Within ωB97M-V//r2SCAN+rVV10, AlEt3 adsorbed on bare monoclinic HfO2(-111) (non-dissociative adsorption, θ = 0.76 nm⁻²) (remark: not checked against measurements; counts from the monomer, though the vapour can be largely dimers) is found to have an adsorption energy, negative when adsorption is favourable of -2.79 eV.
Within ωB97M-V//r2SCAN+rVV10, SiMe3(OMe) adsorbed on α-cristobalite SiO2(101) with 2.4 OSiMe3 and 2.4 OH per nm² (coverage 0.61 per nm², intact) (remark: not checked against measurements; distant slab atoms move, so it may depend on the cell's size; one of several forms of this termination) is found to have an adsorption energy, negative when adsorption is favourable of -0.69 eV.
Ti(OMe)4 adsorbed on Si(100)-(2×1), with one H on each dimer atom (coverage 0.85 per nm², intact) was studied in rev-vdW-DF2//r2SCAN+rVV10 (remark: not checked against measurements; counts from the monomer, though the vapour can be largely dimers), where its adsorption energy, negative when adsorption is favourable equals -0.48 eV.
the Al(CH<sub>3</sub>CH(CH<sub>2</sub>)CH<sub>3</sub>)2I surface species on the Al-terminated (110) facet of γ-phase TiAl was studied in rev-vdW-DF2 (remark: this method missed its lab check; some starts fell apart, so it may be short-lived), where its surface binding energy of the adsorbate, E<sub>b</sub> (negative if bound) equals -1.55 eV and its formation energy taking Al(s), CH<sub>4</sub>(g), HI(g) and H<sub>2</sub>(g) as the reference states equals 2.56 eV.
Within RPBE-D3//r2SCAN+rVV10, ZnEt2 adsorbed on bare α-Al2O3(0001) (non-dissociative adsorption, θ = 0.73 nm⁻²) (remark: not checked against measurements; at best metastable, as a reacted form is lower in r2SCAN+rVV10) is found to have an adsorption energy, negative when adsorption is favourable of -1.83 eV.
SiH2(NMe2)2 adsorbed on bare Ir(111) (coverage 0.98 per nm², intact) was studied in r2SCAN+rVV10 (remark: this method missed its lab check; at best metastable, as a reacted form is lower in r2SCAN+rVV10), where its adsorption energy, negative when adsorption is favourable equals -1.23 eV.
RuO<sub>3</sub> adsorbed on the Ru(0001) surface precovered with 5.9 × 10^14 I atoms/cm² (surface cell area 1.02 nm²) was studied in RPBE//rev-vdW-DF2 (remark: the same calculation in rev-vdW-DF2 missed its lab check on clean surfaces), where its surface binding energy of the adsorbate, E<sub>b</sub> (negative if bound) equals -1.19 eV and its adsorption energy difference from the bare surface (positive if weaker) equals 2.37 eV.
benzene adsorbed on Mo(110), with half a layer of O in threefold hollows (2×1) (non-dissociative adsorption, θ = 0.89 nm⁻²) was studied in vdW-DF2 (remark: not checked against measurements), where its adsorption energy, negative when adsorption is favourable equals -0.55 eV.
Within r2SCAN+rVV10, benzene adsorbed on bare β-Mo2N(001) (coverage 0.69 per nm², intact) (remark: this method missed its lab check; the surface is metastable, as it has a lower form) is found to have an adsorption energy, negative when adsorption is favourable of -2.72 eV.
Within HSE06-D3//r2SCAN+rVV10, OH adsorbed on hydroxylated wurtzite ZnO(10-10), with 3.0 terminal OH, 3.0 bridging OH and 3.0 H2O per nm² (coverage 0.75 per nm², intact) (remark: not checked against measurements; the gap nearly closes, so it's sensitive to the cell and method; at best metastable, as a reacted form is lower in r2SCAN+rVV10) is found to have an adsorption energy, negative when adsorption is favourable of -0.01 eV.
Within r2SCAN+rVV10//rev-vdW-DF2, Si-terminated HfSi(210) (lattice constants b < c < a) with adsorbed SiBrCl<sub>3</sub> (remark: the same calculation in rev-vdW-DF2 missed its lab check) is found to have a surface binding energy of the adsorbate, E<sub>b</sub> (negative if bound) of -0.78 eV and a reaction energy of formation from gaseous HCl, SiH<sub>4</sub>, HBr and H<sub>2</sub> of -4.04 eV.
Within optB88-vdW//rev-vdW-DF2, Al(C<sub>2</sub>H<sub>5</sub>)<sub>3</sub>(ads) on (Al,Ni)-terminated NiAl(110) with CO(ads) already present at 6.4 nm⁻² (surface cell area 0.94 nm²) (remark: the same calculation in rev-vdW-DF2 missed its lab check on clean surfaces) is found to have a surface binding energy of the adsorbate, E<sub>b</sub> (negative if bound) of -1.00 eV.
Within r2SCAN+rVV10//rev-vdW-DF2, CH<sub>3</sub>N(CH<sub>3</sub>)CH<sub>2</sub>C(CH<sub>3</sub>)O on the (111) surface of copper (remark: the same calculation in rev-vdW-DF2 missed its lab check) is found to have a surface binding energy of the adsorbate, E<sub>b</sub> (negative if bound) of -1.20 eV and a reaction energy of formation from gaseous CH<sub>4</sub>, H<sub>2</sub>O, NH<sub>3</sub> and H<sub>2</sub> of 4.91 eV.
SiH4 adsorbed on GaN(0001), with H on three in four of the top Ga atoms (non-dissociative adsorption, θ = 0.95 nm⁻²) was studied in HSE06-D3//r2SCAN+rVV10 (remark: not checked against measurements; the slab has an unscreened polarization field), where its adsorption energy, negative when adsorption is favourable equals -0.70 eV.
trimethyl(pyrrolidino)silane adsorbed on bare Cu2O(111) (non-dissociative adsorption, θ = 0.81 nm⁻²) was studied in ωB97M-V//r2SCAN+rVV10 (remark: not checked against measurements), where its adsorption energy, negative when adsorption is favourable equals -1.63 eV.
SiH<sub>3</sub>F/MoSi<sub>2</sub>(10-11) (hexagonal phase, Si termination) was studied in optB88-vdW//rev-vdW-DF2 (remark: the same calculation in rev-vdW-DF2 missed its lab check), where its surface binding energy of the adsorbate, E<sub>b</sub> (negative if bound) equals -0.31 eV and its E<sub>form</sub> (ref. HF(g), SiH<sub>4</sub>(g), H<sub>2</sub>(g)) equals -1.47 eV.
Within rev-vdW-DF2, the PH<sub>3</sub>/RuAl(110) adsorption system with a bare substrate (non-dissociative adsorption, θ = 1.00 nm⁻²) (remark: the same calculation in r2SCAN+rVV10 missed its lab check; at best metastable, as a reacted form is lower in r2SCAN+rVV10) is found to have an adsorption energy, negative when adsorption is favourable of -1.73 eV.
BCl3 adsorbed on hydroxylated monoclinic ZrO2(-111), with 4.5 bridging OH per nm² (coverage 0.75 per nm², intact) was studied in RPA@PBEsol//r2SCAN+rVV10 (remark: not checked against measurements; a bond of the surface opens), where its adsorption energy, negative when adsorption is favourable equals -2.38 eV.
Within rev-vdW-DF2, Al(CH3CH(CH2)CH3)2(acac) adsorbed on Al-terminated θ-CuAl2(001) (acac: acetylacetonate) (remark: this method missed its lab check) is found to have a surface binding energy of the adsorbate, E<sub>b</sub> (negative if bound) of -2.05 eV and a formation energy taking Al(s), CH<sub>4</sub>(g), H<sub>2</sub>O(g) and H<sub>2</sub>(g) as the reference states of 6.49 eV.
Within RPBE//rev-vdW-DF2, SiCl2 adsorbed on Co/Si-terminated CoSi2(110) (remark: the same calculation in rev-vdW-DF2 missed its lab check) is found to have a surface binding energy of the adsorbate, E<sub>b</sub> (negative if bound) of -1.51 eV and an E<sub>form</sub> (ref. HCl(g), SiH<sub>4</sub>(g), H<sub>2</sub>(g)) of -1.60 eV.
Within RPBE//rev-vdW-DF2, CH<sub>3</sub>CH<sub>2</sub>I on the (111) surface of rhodium (remark: the same calculation in rev-vdW-DF2 missed its lab check) is found to have a surface binding energy of the adsorbate, E<sub>b</sub> (negative if bound) of -0.32 eV and an E<sub>form</sub> (ref. CH<sub>4</sub>(g), HI(g), H<sub>2</sub>(g)) of 1.15 eV.
Within RPBE//rev-vdW-DF2, F* on Co(0001) (remark: the same calculation in rev-vdW-DF2 missed its lab check) is found to have a surface binding energy of the adsorbate, E<sub>b</sub> (negative if bound) of -3.87 eV and a formation energy with HF(g) and H<sub>2</sub>(g) as reference states of -0.19 eV.
Within rev-vdW-DF2, the Hacac(enol)/clean TiN(100) adsorption system (non-dissociative adsorption, θ = 0.86 nm⁻²) (remark: the same calculation in r2SCAN+rVV10 missed its lab check) is found to have an adsorption energy, negative when adsorption is favourable of -1.70 eV.
Within rev-vdW-DF2//r2SCAN+rVV10, NF3 adsorbed on bare rutile TiO2(110) (coverage 0.87 per nm², intact) (remark: not checked against measurements; depends on the slab's thickness) is found to have an adsorption energy, negative when adsorption is favourable of -0.33 eV.
Within HSE06-D3//r2SCAN+rVV10, H<sub>2</sub>O adsorbed on the (0001) face of β-Si<sub>3</sub>N<sub>4</sub> carrying 6.0 × 10¹⁴ cm⁻² NH<sub>2</sub> and 6.0 × 10¹⁴ cm⁻² NH (non-dissociative adsorption, θ = 0.67 nm⁻²) (remark: not checked against measurements) is found to have an adsorption energy, negative when adsorption is favourable of -0.51 eV.
Within r2SCAN+rVV10, AlMe3 adsorbed on AlN(0001), with OH on three in four of the top Al atoms and H2O on the rest (non-dissociative adsorption, θ = 1.00 nm⁻²) (remark: not checked against measurements; the slab has an unscreened polarization field; counts from the monomer, though the vapour can be largely dimers; the surface is metastable, as it has a lower form) is found to have an adsorption energy, negative when adsorption is favourable of -1.38 eV.
surface-bound SiCl<sub>3</sub>N(CH<sub>3</sub>)<sub>2</sub> on silicon-terminated C54-TiSi<sub>2</sub>(111) was studied in optB88-vdW//rev-vdW-DF2 (remark: the same calculation in rev-vdW-DF2 missed its lab check), where its surface binding energy of the adsorbate, E<sub>b</sub> (negative if bound) equals -0.79 eV and its formation energy relative to CH<sub>4</sub>(g), NH<sub>3</sub>(g), SiH<sub>4</sub>(g), HCl(g) and H<sub>2</sub>(g) equals -2.01 eV.
AlCl3/diamond(100)-2×1 (bare, symmetric dimers) (molecular adsorbate, areal density 0.99 nm⁻²) was studied in r2SCAN+rVV10 (remark: this method missed its lab check; a lower magnetic state wasn't used; partly dissociated, with a bond stretched by over 18%; counts from the monomer, though the vapour can be largely dimers), where its adsorption energy, negative when adsorption is favourable equals -2.29 eV.
Within RPBE, SiH4 adsorbed on bare TiC(100) (coverage 0.82 per nm², intact) (remark: the same calculation in r2SCAN+rVV10 missed its lab check; at best metastable, as a reacted form is lower in r2SCAN+rVV10) is found to have an adsorption energy, negative when adsorption is favourable of 0.07 eV.
Within r2SCAN+rVV10, iPrOH adsorbed on bare MgO(100) (coverage 0.71 per nm², intact) is found to have an adsorption energy, negative when adsorption is favourable of -0.82 eV.
atomic N adsorbed on a free monolayer of h-BN (0.74/nm² coverage) was studied in r2SCAN+rVV10 (remark: not checked against measurements), where its adsorption energy, negative when adsorption is favourable equals -0.22 eV and its binding energy relative to ½ N<sub>2</sub> (negative = more stable than ½ N<sub>2</sub>) equals 4.57 eV.
SiF3I adsorbed on Ni/Si-terminated NiSi(010) (axes b < a < c) was studied in r2SCAN+rVV10//rev-vdW-DF2 (remark: the same calculation in rev-vdW-DF2 missed its lab check), where its surface binding energy of the adsorbate, E<sub>b</sub> (negative if bound) equals -0.47 eV and its reaction energy of formation from gaseous HF, SiH<sub>4</sub>, HI and H<sub>2</sub> equals -5.20 eV.